gas-phase reaction AlMeCl2 → AlMeCl + Cl by a collision-limit estimate on r²SCAN-D4//PBE0-D3(BJ) (remark: not checked against measurements) → log10 of an upper bound on the high-pressure rate constant in s⁻¹ (200 °C) -37.3, log10 of an upper bound on the high-pressure rate constant in s⁻¹ (300 °C) -27.9, log10 of an upper bound on the high-pressure rate constant in s⁻¹ (400 °C) -21.3
gas-phase reaction Ga(iPr-amd)3 → Ga(iPr-amd)2 + iPr-amd, iPr-amd: N,N'-diisopropylacetamidinato by a collision-limit estimate on r²SCAN-D4//PBE0-D3(BJ) (remark: not checked against measurements) → log10 of an upper bound on the high-pressure rate constant in s⁻¹ (400 °C) -2.8
the gas-phase reaction [Zr(vinyl)4]2 → 2 Zr(vinyl)4 by a collision-limit estimate on r²SCAN-D4//PBE0-D3(BJ) (remark: not checked against measurements; at the collision or kT/h limit) → log10 of an upper bound on the high-pressure rate constant in s⁻¹ (300 °C) 13.1
gas-phase reaction [Be(OMe)2]2 → 2 Be(OMe)2 by a collision-limit estimate on PBE0-D3(BJ) (remark: not checked against measurements) → log10 of an upper bound on the high-pressure rate constant in s⁻¹ (200 °C) -4.7, log10 of an upper bound on the high-pressure rate constant in s⁻¹ (300 °C) -0.2, log10 of an upper bound on the high-pressure rate constant in s⁻¹ (400 °C) 2.9
gas-phase reaction W(CO)5(CNMe) → W(CO)4(CNMe) + CO, CNMe: methyl isocyanide by a collision-limit estimate on CCSD(T)//PBE0-D3(BJ) (remark: not checked against measurements) → log10 of an upper bound on the high-pressure rate constant in s⁻¹ (200 °C) -1.3, log10 of an upper bound on the high-pressure rate constant in s⁻¹ (300 °C) 2.2, log10 of an upper bound on the high-pressure rate constant in s⁻¹ (400 °C) 4.7
gas-phase reaction [Mg(Me-amd)2]2 → 2 Mg(Me-amd)2, Me-amd: N,N'-dimethylacetamidinato by a collision-limit estimate on ωB97M-V//PBE0-D3(BJ) (remark: not checked against measurements) → log10 of an upper bound on the high-pressure rate constant in s⁻¹ (200 °C) 4.6, log10 of an upper bound on the high-pressure rate constant in s⁻¹ (300 °C) 7.2, log10 of an upper bound on the high-pressure rate constant in s⁻¹ (400 °C) 9.0
the gas-phase reaction Pt(C5Me5)Me3 → PtMe3 + C5Me5 by a collision-limit estimate on ωB97M(2)//PBE0-D3(BJ) (remark: not checked against measurements; far from the other functionals) → log10 of an upper bound on the high-pressure rate constant in s⁻¹ (200 °C) -18.5, log10 of an upper bound on the high-pressure rate constant in s⁻¹ (300 °C) -11.6, log10 of an upper bound on the high-pressure rate constant in s⁻¹ (400 °C) -6.9
the gas-phase reaction IrCp(CO)(NCMe) → IrCp(CO) + MeCN, NCMe: acetonitrile by a collision-limit estimate on ωB97M(2)//PBE0-D3(BJ) (remark: not checked against measurements; a ground state's spin is unsure) → log10 of an upper bound on the high-pressure rate constant in s⁻¹ (200 °C) -0.6, log10 of an upper bound on the high-pressure rate constant in s⁻¹ (300 °C) 2.7
gas-phase reaction Cr(CO)5(NMe3) → Cr(CO)4(NMe3) + CO by a collision-limit estimate on ωB97M-V//PBE0-D3(BJ) (remark: not checked against measurements) → log10 of an upper bound on the high-pressure rate constant in s⁻¹ (200 °C) 3.3, log10 of an upper bound on the high-pressure rate constant in s⁻¹ (300 °C) 5.9, log10 of an upper bound on the high-pressure rate constant in s⁻¹ (400 °C) 7.6
gas-phase reaction In(NMe2)2(OH) → In(NMe2)(OH) + NMe2 by a collision-limit estimate on ωB97M-V//PBE0-D3(BJ) (remark: not checked against measurements) → log10 of an upper bound on the high-pressure rate constant in s⁻¹ (300 °C) -1.0, log10 of an upper bound on the high-pressure rate constant in s⁻¹ (400 °C) 2.1
gas-phase reaction Ti(OMe)3(OEt) → Ti(OMe)3 + OEt by a collision-limit estimate on PBE0-D3(BJ) (remark: not checked against measurements) → log10 of an upper bound on the high-pressure rate constant in s⁻¹ (200 °C) -20.7, log10 of an upper bound on the high-pressure rate constant in s⁻¹ (300 °C) -13.5, log10 of an upper bound on the high-pressure rate constant in s⁻¹ (400 °C) -8.4
the gas-phase reaction In(CF3)Cl2 → In(CF3)Cl + Cl by a collision-limit estimate on ωB97M-V//PBE0-D3(BJ) (remark: not checked against measurements) → log10 of an upper bound on the high-pressure rate constant in s⁻¹ (200 °C) -23.6, log10 of an upper bound on the high-pressure rate constant in s⁻¹ (300 °C) -16.4, log10 of an upper bound on the high-pressure rate constant in s⁻¹ (400 °C) -11.4